Calculated properties

* monoclinic Au6Si2O7 (C2/m, #12): r2SCAN mean distance between the Au site and its first-shell neighbors 2.359 Å
* triclinic Au4B4TeSSe6 (P1, #1): HSE06 (remark: doubtful: the result may have an error that comes from the set-up or the analysis) mean distance between the Au site and its first-shell neighbors 2.747 Å